Calculated properties

compound & space group & system & theory & result \\
\hline
gallium monoxide & Pnnm, #58 & - & r²SCAN+rVV10 & volume 14.9 Å³ per atom \\
C49 zirconium disilicide & - & - & phonons alone in r²SCAN, at 300 K & mean free path of electrons at 300 K in r2SCAN 15.0 nm \\
Sc$_{5}$Mo$_{4}$Ru$_{6}$ & I4/mmm, #139 & - & DFT (PBEsol) & density 8.62 g/cm³; states at Fermi level 0.73 per eV per atom \\
Cu$_{6}$P & P4/mmm, #123 & - & r2SCAN meta-GGA & volume 12.3 Å³ per atom \\
Cs$_{2}$Te$_{2}$ & Cmmm, #65 & - & r²SCAN+rVV10 & formation energy -1.08 eV per atom \\
Th$_{2}$Sb$_{2}$AsS & P4mm, #99 & - & phonons alone in r²SCAN, at 300 K & mean free path of electrons at 300 K in r2SCAN 12.2 nm \\
NaBiSe$_{2}$ & R-3m, #166 & - & HSE06 hybrid DFT & calculated least direct gap 1.83 eV \\
Bi$_{2}$Te$_{2}$Se & P-3m1, #164 & - & rev-vdW-DF2 & volume 33.6 Å³ per atom \\
BaPb$_{3}$S$_{4}$ & R-3m, #166 & - & r2SCAN meta-GGA & net magnetic moment 0.00 μB per atom \\
LuCuAl & P-62m, #189 & - & r2SCAN meta-GGA & density 8.22 g/cm³; energy above competing phases -70 meV/atom; cohesive energy 4.43 eV/atom; states at Fermi level 0.53 per eV per atom \\
SbAs & R3m & - & r²SCAN+rVV10 & width of the hyperbolic range of photon energy 0.00 eV; chroma C* 6; lightness L* 84; redness a* 1; yellowness b* -6; least plasma energy over polarisations 2.26 eV \\
NiGa$_{2}$Se$_{4}$ & I4/m, #87 & - & r2SCAN meta-GGA & electronic permittivity by r2SCAN 9.13 \\
CsCl-type thallium(I) bromide & - & carriers: electrons & PBEsol, with HSE06's band energies & electron mobility from full matrix elements, along the best axis 51 cm²/(V s); weighted electron mobility, the mobility times the density-of-states mass to the power 3/2 8 cm²/(V s); momentum relaxation time of electrons 9 fs; size of the Seebeck coefficient with 10¹⁸ electrons per cm³, by that model 340 μV/K; acoustic phonons' share of the electrons' resistance 0.0 %; electrons' density-of-states mass on HSE06's bands 0.29 mₑ \\
HfAl$_{4}$ & I4/m, #87 & - & r2SCAN meta-GGA & formation energy -0.20 eV per atom \\
Be(N$_{3}$)Br & P2$_{1}$/c, #14 & - & r²SCAN+rVV10 & density 2.70 g/cm³; cohesive energy 4.23 eV/atom \\
KB$_{4}$N$_{4}$Cl & P3m1, #156 & - & r2SCAN meta-GGA & formation energy -1.50 eV per atom \\
CsCd$_{13}$ & Fm-3c, #226 & - & r²SCAN, from the Fermi surface & mean plasma frequency 3.07 eV \\
YP$_{12}$I$_{3}$ & P-1, #2 & - & r²SCAN+rVV10 & volume 25.6 Å³ per atom \\
SrLaOs2N4 & I4/mmm & - & DFT (PBEsol) & formation energy -0.69 eV per atom \\
LiMgF$_{3}$ & P2$_{1}$/c, #14 & - & DFT (PBEsol) & electronic permittivity 2.04; lowest optical vibration at Γ 42 cm⁻¹; highest vibration at Γ, with the longitudinal shift 633 cm⁻¹; polar coupling factor 1/ε∞ − 1/ε0 0.407 \\
NaCuZrS3 & Cmcm & - & r2SCAN meta-GGA & holes' distance to the next band at their edge 0.27 eV; electrons' least distance to the next band, among the states near their edge 0.00 eV; holes' least distance to the next band, among the states near their edge 0.21 eV; mean mass of the heavier carrier 0.82 mₑ \\
Heusler Ru$_{2}$NbGa & - & - & r2SCAN meta-GGA & bulk modulus 252 GPa \\
CsNb2Te4 & Pmm2 & - & vdW-DF3-opt2 & formation energy -0.61 eV per atom \\
Na$_{3}$Ga$_{5}$S$_{6}$ & C2/m, #12 & - & r2SCAN meta-GGA & formation energy -0.93 eV per atom \\